Calculations on (ZrO2)0.51(SiO2)0.35(HfO2)0.14 glass with r2SCAN+rVV10 (remark: a learned potential made the glass) yield a mean Born effective charge of hafnium of 4.88 e, a mean Born effective charge of oxygen of -2.21 e, a mean Born effective charge of silicon of 3.55 e and a mean Born effective charge of zirconium of 4.96 e.
Calculations on Si55N8H37 glass (at.%, ρ = 2.264 g/cm³) with r2SCAN+rVV10 (remark: a learned potential made the glass) yield a mean Born effective charge of hydrogen of -0.57 e, a mean Born effective charge of nitrogen of -3.04 e and a mean Born effective charge of silicon of 0.83 e.
With r2SCAN+rVV10, we obtain for amorphous Al46La36Hf18 oxide (remark: a learned potential made the glass) a mean Born effective charge of aluminum of 2.72 e, a mean Born effective charge of hafnium of 4.68 e, a mean Born effective charge of lanthanum of 4.05 e and a mean Born effective charge of oxygen of -2.23 e.
Calculations on amorphous Ta50Ti30Bi20 oxide with r2SCAN+rVV10 (remark: a learned potential made the glass) yield a mean Born effective charge of bismuth of 4.63 e, a mean Born effective charge of oxygen of -2.63 e, a mean Born effective charge of tantalum of 6.41 e and a mean Born effective charge of titanium of 5.16 e.
Calculations on (ZrO2)0.571(Bi2O3)0.143(WO3)0.286 glass with r2SCAN+rVV10 (remark: a learned potential made the glass) yield a mean Born effective charge of bismuth of 4.27 e, a mean Born effective charge of oxygen of -2.42 e, a mean Born effective charge of tungsten of 5.85 e and a mean Born effective charge of zirconium of 5.25 e.
With r2SCAN+rVV10, we obtain for Al0.7Si0.3O0.967N0.455 glass (remark: a learned potential made the glass) a mean Born effective charge of aluminum of 2.77 e, a mean Born effective charge of nitrogen of -2.23 e, a mean Born effective charge of oxygen of -1.94 e and a mean Born effective charge of silicon of 3.16 e.
Calculations on amorphous Sn65Al26Mg9 oxide with r2SCAN+rVV10 (remark: a learned potential made the glass) yield a mean Born effective charge of aluminum of 2.96 e, a mean Born effective charge of magnesium of 2.17 e, a mean Born effective charge of oxygen of -2.02 e and a mean Born effective charge of tin of 4.05 e.
Calculations on amorphous Ti47Zn34Nb19 oxide with r2SCAN+rVV10 (remark: a learned potential made the glass) yield a mean Born effective charge of niobium of 6.29 e, a mean Born effective charge of oxygen of -2.51 e, a mean Born effective charge of titanium of 5.08 e and a mean Born effective charge of zinc of 2.36 e.
With r2SCAN+rVV10, we obtain for (TiO2)0.743(PbO)0.209(Nb2O5)0.047 glass (remark: a learned potential made the glass) a mean Born effective charge of niobium of 6.19 e, a mean Born effective charge of oxygen of -2.66 e, a mean Born effective charge of lead of 3.43 e and a mean Born effective charge of titanium of 5.18 e.
Calculations on amorphous Si52La25Zr23 oxynitride with 12% N with r2SCAN+rVV10 (remark: a learned potential made the glass) yield a mean Born effective charge of lanthanum of 4.11 e, a mean Born effective charge of nitrogen of -2.48 e, a mean Born effective charge of oxygen of -2.11 e, a mean Born effective charge of silicon of 3.30 e and a mean Born effective charge of zirconium of 4.68 e.
Calculations on (SiO2)0.69(MgO)0.31 glass with r2SCAN+rVV10 (remark: a learned potential made the glass) yield a mean Born effective charge of magnesium of 2.03 e, a mean Born effective charge of oxygen of -1.64 e and a mean Born effective charge of silicon of 3.12 e.
Calculations on amorphous Ga61In15Zn13Si11 oxide with r2SCAN+rVV10 (remark: a learned potential made the glass) yield a mean Born effective charge of gallium of 2.91 e, a mean Born effective charge of indium of 3.18 e, a mean Born effective charge of oxygen of -1.94 e, a mean Born effective charge of silicon of 3.23 e and a mean Born effective charge of zinc of 2.12 e.